Computed values

reactant complex of the gas-phase abstraction Nb((CH3)3CN)(N(CH3)2)3 + OH → Nb(CH3C(CH2)(CH3)N)(N(CH3)2)3 + H2O, total electron spin 1/2 | r²SCAN-D4//ωB97X-D3(BJ) (remark: not checked against measurements) | H_rel (298 K, separated reactants as zero): -223.4 kJ/mol
product complex of the gas-phase ligand exchange Ir(hfac)(CO)2 + BH3 → IrH(CO)2 + BH2OC(CF3)(CHC(CF3)(O)), singlet; hfac: hexafluoroacetylacetonate | PW6B95-D3(BJ)//ωB97X-D3(BJ) (remark: not checked against measurements) | H_rel (298 K, separated reactants as zero): -80.8 kJ/mol
the product complex of the gas-phase ligand exchange Hf(CH3)3F + Al(CH3)3 → Hf(CH3)4 + Al(CH3)2F, singlet | r²SCAN-D4//ωB97X-D3(BJ) (remark: not checked against measurements) | H_rel (298 K, separated reactants as zero): -79.7 kJ/mol
an intermediate of the gas-phase ligand exchange Ga(CH3)3 + Al(N(CH3)2)3 → Ga(N(CH3)2)(CH3)2 + Al(N(CH3)2)2(CH3), singlet, with both the old and the new bonds | PBE0-D3(BJ)//ωB97X-D3(BJ) (remark: not checked against measurements) | H_rel (298 K, separated reactants as zero): -110.8 kJ/mol
pre-reactive complex for gas-phase ligand exchange between InF3 and Ga(CH3)3 to form In(CH3)F2 and Ga(CH3)2F, spin-zero state | r²SCAN-D4//ωB97X-D3(BJ) (remark: not checked against measurements) | H_rel (298 K, separated reactants as zero): -68.8 kJ/mol
prereaction complex for the ligand exchange Ta(CH3)3Cl2(g) + SiH3N(CH3)2(g) → Ta(N(CH3)2)(CH3)2Cl2(g) + SiH3CH3(g), spin-zero state | PW6B95-D3(BJ)//ωB97X-D3(BJ) (remark: not checked against measurements) | H_rel (298 K, separated reactants as zero): -21.1 kJ/mol
reactant complex of the gas-phase ligand exchange Hf(N(CH3)2)4 + SiCl4 → Hf(N(CH3)2)3Cl + SiCl3N(CH3)2, spin-zero state | ωB97M-V//ωB97X-D3(BJ) (remark: not checked against measurements) | H_rel (298 K, separated reactants as zero): -58.6 kJ/mol
reactant complex of the gas-phase oxidative addition Ir(hfac)(CO) + CH3CH2I → Ir(C2H5)(hfac)I(CO), singlet; hfac: hexafluoroacetylacetonate | PW6B95-D3(BJ)//ωB97X-D3(BJ) (remark: not checked against measurements) | H_rel (298 K, separated reactants as zero): -165.8 kJ/mol
reactant complex of the gas-phase abstraction Cu(dmap)2 + OH → Cu(CH3N(CH3)CHCH(CH3)O)(dmap) + H2O, singlet; dmap: 1-dimethylamino-2-propoxide | PBE0-D3(BJ)//ωB97X-D3(BJ) (remark: not checked against measurements) | H_rel (298 K, separated reactants as zero): -74.1 kJ/mol
reactant complex of the gas-phase abstraction Sc(acac)3 + CH3 → Sc(CH3C(O)CHC(CH2)O)(acac)2 + CH4, doublet; acac: acetylacetonate | ωB97M-V//ωB97X-D3(BJ) (remark: not checked against measurements) | H_rel (298 K, separated reactants as zero): -8.6 kJ/mol
pre-reactive complex for gas-phase ligand exchange between Zr(C2H5)F3 and Zn(C2H5)2 to form Zr(C2H5)2F2 and Zn(C2H5)F, spin-zero state | ωB97M-V//ωB97X-D3(BJ) (remark: not checked against measurements) | H_rel (298 K, separated reactants as zero): -20.5 kJ/mol
product complex of the gas-phase ligand exchange Ir(hfac)(CO)2 + SiH2Cl2 → IrCl(CO)2 + SiH2ClOC(CF3)(CHC(CF3)(O)), singlet; hfac: hexafluoroacetylacetonate | PBE0-D3(BJ)//ωB97X-D3(BJ) (remark: not checked against measurements) | H_rel (298 K, separated reactants as zero): 11.8 kJ/mol